r²SCAN+rVV10 run on SrCa5Ge2Se4S4 in Cm, #8 finished: net magnetic moment = 0.00 μB/atom
optB86b-vdW run on antifluorite Li2Te finished: net magnetic moment = 0.00 μB/atom
r2SCAN meta-GGA run on Ba2OTe in P4/nmm finished: net magnetic moment = 0.00 μB/atom
r²SCAN+rVV10 run on In2Ta3HSe6 in P-3c1, #165 finished: net magnetic moment = 0.00 μB/atom
r²SCAN+rVV10 run on SrAg2Si2 in I4/mmm finished: net magnetic moment = 0.00 μB/atom
r²SCAN+rVV10 run on Sr2La5O3N4 in I4/mmm finished: net magnetic moment = 0.00 μB/atom
r2SCAN meta-GGA run on Li4SrO in Pmmm finished: net magnetic moment = 0.00 μB/atom
r²SCAN+rVV10 run on Bi2In13Se21 in P-3 finished: net magnetic moment = 0.00 μB/atom
r2SCAN meta-GGA run on magnesium ruthenium antimonide (MgRuSb) in F-43m, #216 finished: net magnetic moment = 0.00 μB/atom
r2SCAN meta-GGA run on intermetallic ZrGa2Al in I4/mmm, #139 finished: net magnetic moment = 0.00 μB/atom
r2SCAN meta-GGA run on TlAgZn2Se4 in I-42m finished: net magnetic moment = 0.00 μB/atom
HSE06 hybrid DFT run on gadolinium aluminum vanadium oxide (Gd7AlV8O32) in Fmm2, #42 (remark: the magnetic order is undecided) finished: net magnetic moment = 0.15 μB/atom